Computed values

| Formula | Symmetry | System | Theory | Ga-As bond length (most elongated bond of this type) under a tensile strain of 0% [Å] | Ga-As bond length (most elongated bond of this type) under a tensile strain of 1% [Å] | Ga-As bond length (most elongated bond of this type) under a tensile strain of 2.5% [Å] | Ga-As bond length (most elongated bond of this type) under a tensile strain of 5% [Å] | Ga-As bond length (most elongated bond of this type) under a tensile strain of 7.5% [Å] | Ga-As bond length (most elongated bond of this type) under a tensile strain of 10% [Å] |
|---|---|---|---|---|---|---|---|---|---|
| gallium(III) arsenide | No. 216 | [110] tensile deformation with full transverse and shear relaxation | r2SCAN | 2.455 | 2.464 | 2.477 | 2.502 | 2.528 | 2.555 |